DFT results

[DFT-r2SCAN] EuZn2Ga2 (P4/nmm, #129): average volume per atom = 19.2 Å³ per atom
[DFT-PBEsol] AgTlO2 (R-3m), (11-20) surface, 6.9 Å film: CBM depth below vacuum = 5.26 eV
[LDA (VWN)] TiCu2Al (Fm-3m, #225): DOS near E_F (about ±0.4 eV) = 0.458 states/eV per atom
[DFT-HSE06] CeCu2Si2, (100) film, about 8 Å thick: DOS near E_F (about ±0.2 eV) = 0.531 states/eV per atom
[BEEF-vdW] PtPdGe4 (R-3m, #166), neutral Ge-on-Pd antisite defect (Ge_{Pd}), 24-atom supercell: DOS near E_F (about ±0.4 eV) = 0.420 states/eV per atom
[WC] β-Ti3Au (Pm-3n), Ni substituting for Au, 12.5% Ni: DOS near E_F (about ±0.4 eV) = 1.164 states/eV per atom
[DFT-HSE06] ordered Sr0.75Ca0.25O (Pm-3m, #221): calculated largest energy gap near the Fermi level = 4.863 eV, calculated energy of the lowest unoccupied state relative to the highest occupied state = 4.863 eV
[DFT-HSE06] Zr2TiRuN4 (P21/m, #11), (010) surface plane, t_film = 8.0 Å (remark: doubtful: it includes the strain energy of another functional's geometry): γ_surf = 2.59 J m⁻²